DFT results

When the reaction nPrCOOH → C4H7O2* + H* (by C-H scission; nPrCOOH = butanoic acid) on clean copper (111) surface (slab cell with a surface area of 0.88 nm²) is calculated with RPBE//r2SCAN+rVV10 (remark: not checked against measurements), the adsorbed-product state energy with respect to the isolated reactants (with annealing of the surface) is 1.48 eV.
We ran RPBE//rev-vdW-DF2 on the loss of one I atom from adsorbed Al(CH3)I2 to the Mo(111) surface, leaving Al(CH3)I* and I* (remark: this method puts whole depositions too far uphill) and found that its reaction energy with each species adsorbed separately is -0.52 eV.
When the reaction Ru(EtCp)(dmpd) → C14H19Ru* + H* (by C-H scission; Ru(EtCp)(dmpd) = (2,4-dimethylpentadienyl)(ethylcyclopentadienyl)ruthenium) at a full inhibitor layer of bis(dimethylamino)dimethylsilane (bound by SiMe2(NMe2)2 → SiC6H17N2* + ½ H2; 1.9 per nm²) on clean ruthenium (0001) surface (slab cell with a surface area of 1.57 nm²) is calculated with r2SCAN+rVV10 (remark: not checked against measurements; the inhibitors move aside, over an unknown barrier), the reaction energy with the products still adsorbed, referenced to the separated reactants is -0.45 eV.
We ran r2SCAN+rVV10 on the reaction MoF6 → MoF5* + F* (opening one of the surface's Si-O bonds) on methylated amorphous SiO2 (a model of SiOCH), with 2.8 Si-CH3 and 1.4 OH per nm² (1.45 nm² cell) (remark: not checked against measurements; one patch of a glass that a learned potential made; the slab may have a lower form) and found that its reaction energy with the products still adsorbed, referenced to the separated reactants is -0.81 eV.